Calculated properties

With mBJ, we obtain for γ-nickel orthosilicate (-1.5% uniaxial strain along [111], other dimensions held) a theoretical band gap of 4.36 eV.
Calculations on AgZnTe2 (silver zinc telluride) (space group I-42d) (+1.5% uniaxial strain along [110]) with DFT-HSE06 yield a theoretical band gap of 0.00 eV.
With RS-DDH, we obtain for tin monoxide (SnO) (space group Pmn21) (-0.5% biaxial strain in the (100) plane) a theoretical band gap of 2.11 eV. In the lab, unstrained SnO (P4/nmm) shows a band gap of 0.7 eV.
With DFT-PBEsol, we obtain for RbMnTe2 (rubidium manganese telluride) (space group I-4m2) a theoretical band gap of 0.00 eV.
With PBE0, we obtain for Li2HgSiSSe3 (space group P1) (P1 order with 50% unlike pairs) a theoretical band gap of 2.81 eV.
Calculations on HfTi3CrC5 (hafnium titanium chromium carbide) (space group R3m) (-1.5% biaxial strain in the (0001) plane) with DFT-PBEsol yield a theoretical band gap of 0.00 eV.
Calculations on tetragonal scheelite bismuth vanadate (+1.6% biaxial strain in the (001) plane) with DFT-HSE06 yield a theoretical band gap of 3.43 eV.
With DFT (LDA), we obtain for MoO3-II (space group P21/m) (-1% biaxial strain in the (001) plane) a theoretical band gap of 1.70 eV. Experimentally, unstrained MoO3 (Pnma) has a band gap of 2.9 eV.
Calculations on cadmium zirconate (CdZrO3) (space group R-3) with vdW-DF-cx+U yield a theoretical band gap of 3.15 eV.
Calculations on Al3GaO4 (space group C2) (+2% biaxial strain in the (001) plane) with HSE12 yield a theoretical band gap of 3.63 eV.
Calculations on rocksalt titanium carbide (space group Fm-3m) (+1% uniaxial strain along [110], other dimensions held) with LAK yield a theoretical band gap of 0.00 eV.
Calculations on Cd2SnSeTe2 (space group Immm) with DFT-HSE06 yield a theoretical band gap of 0.00 eV.
With DFT-HSE06, we obtain for YRu12B6 (yttrium ruthenium boride) (space group R-3m) a theoretical band gap of 0.00 eV.
With TASK, we obtain for CAuClSe (space group Cmcm) (-1.5% biaxial strain in the (010) plane) a theoretical band gap of 2.78 eV.
With DFT-HSE06, we obtain for stannite Cu2HgGeS4 (-1% biaxial strain in the (100) plane) a theoretical band gap of 1.15 eV. Measurements on unstrained Cu2HgGeS4 (high-temperature orthorhombic, Pmn21) find a band gap of 1.6 eV.
Calculations on Hg6S5Te (space group R3) with DFT-PBEsol yield a theoretical band gap of 0.00 eV.